With PBE, we obtain for the (010) surface of W2MoGe2Si4 (space group Imm2) (14.7 Å film) a density of states within about 0.2 eV of the Fermi level of 0.487 states/eV per atom.